Calculated properties

Cs2KYCl6 in Fm-3m
functional: r2SCAN+rVV10
formation energy: -2.54 eV atom⁻¹

In4HgNa in Pmmm
functional: r2SCAN meta-GGA
formation energy: -0.08 eV atom⁻¹

Y2Hf4O11 in Cm
functional: DFT (PBE)
formation energy: -3.51 eV atom⁻¹

Ta4C2PCl in P-3m1
functional: r2SCAN+rVV10
formation energy: -0.90 eV atom⁻¹

CrBa2O4 in Pnma
functional: r2SCAN+U
formation energy: -2.77 eV atom⁻¹

InMnY in Pnma
functional: r2SCAN meta-GGA
formation energy: -0.40 eV atom⁻¹

Ni2BaTeO8 in P1
functional: r2SCAN+U
formation energy: -1.26 eV atom⁻¹

tetragonal AuCsCl3 perovskite
functional: HSEsol
formation energy: -1.15 eV atom⁻¹